DFT results

beryllium selenide (F-43m, cubic), in shear on (111) along [1-10], other stresses relaxed; r2SCAN; Be-Se bond length (most elongated bond of this type) under a shear strain of 0%: 2.238 Å; Be-Se bond length (most elongated bond of this type) under a shear strain of 1.4%: 2.238 Å; Be-Se bond length (most elongated bond of this type) under a shear strain of 3.5%: 2.239 Å; Be-Se bond length (most elongated bond of this type) under a shear strain of 7%: 2.244 Å; Be-Se bond length (most elongated bond of this type) under a shear strain of 10.5%: 2.251 Å; Be-Se bond length (most elongated bond of this type) under a shear strain of 14%: 2.261 Å